First-principles data

When Ba3Fe2O8 (C2) is calculated with r²SCAN (remark: the magnetic order is undecided), the net magnetic moment μ is 0.0 μ_B/atom.